Computed values

Formula	Symmetry	Case	Method	Remark	Summed spin population Σρ(Hf) [electrons]	Summed spin population Σρ(O) [electrons]	Summed spin population Σρ(Si) [electrons]
hafnium(IV) oxide	#29	Si-vacancy pair (Si_{Hf}–V_{O}), net charge -3, electron spin 1/2, host O site with 3 bonds to Hf averaging 2.10 Å, symmetry close to C1	r²SCAN on HSE06 geometries	the electron may be partly the host's own	0.48	0.25	0.27